Calculated properties

Formula	System	Theory	Remark	Result
amorphous WO3 with 4.1 OH per nm² (a model of tungsten's native oxide), carrying the product of O-H* + Ru(cymene)(chd) → O-Ru(chd)(cymene·H)*	reaction Ru(chd)(cymene·H)* + H2 → Ru(cymene·H)(H2)* + chd, 10 Pa gas pressure, 1.46 nm² cell	transition-state theory on r2SCAN+rVV10	not checked against measurements; a higher saddle may lie on the way; a lower path may exist; an unconfirmed saddle; from a constrained structure, not a true saddle; one patch of a glass that a learned potential made; with estimated vibrations	log10(r$_{net}$ / s⁻¹) per site at 150 °C, competing reactions neglected -10.1; log10(r$_{net}$ / s⁻¹) per site at 250 °C, competing reactions neglected -7.3; log10(r$_{net}$ / s⁻¹) per site at 350 °C, competing reactions neglected -5.5; log10(r$_{net}$ / s⁻¹) per site at 450 °C, competing reactions neglected -4.1
bare tungsten(110)	reaction Hf(NMe2)4 → C8H23HfN4* + H* (by C-H scission; Hf(NMe2)4 = tetrakis(dimethylamido)hafnium) at a full inhibitor layer of FC6H4NH2 (bound by FC6H4NH2 → C6H5NF* + ½ H2; 2.7 per nm²), less one molecule per cell,, 10 Pa gas pressure, 1.48 nm² cell	transition-state theory on optB88-vdW//r2SCAN+rVV10	not checked against measurements; assumes that the H is carried off; with estimated vibrations	log10(r$_{net}$ / s⁻¹) per site at 150 °C, competing reactions neglected 3.7; log10(r$_{net}$ / s⁻¹) per site at 250 °C, competing reactions neglected 1.8; log10(r$_{net}$ / s⁻¹) per site at 350 °C, competing reactions neglected 0.5